(001) fcc palladium surface, 13.8 Å thick film by PET-OMat-S (machine-learned potential) → specific surface energy 1.48 J m-2 [experimental value: Pd (fcc, Fm-3m): mean surface energy 2.1 J/m²]
(11-20) ordered ZnSe0.5Te0.5 surface (P3m1, trigonal), 4.1 Å thick film by PBE+D3 (remark: doubtful: it includes the strain energy of another functional's geometry) → specific surface energy 0.36 J m-2